Computed values

Crystal	System	Theory	Remark	Au self-force constant along the softest principal axis [eV/Å²]	on-site force constant of Au along the intermediate principal axis [eV/Å²]	on-site force constant of Au along the stiffest direction [eV/Å²]
3C-CSi	Au-for-C substitution, charge state +1	r2SCAN meta-GGA	rough, as its electronic state depends on the k-points	14.9	15.2	20.9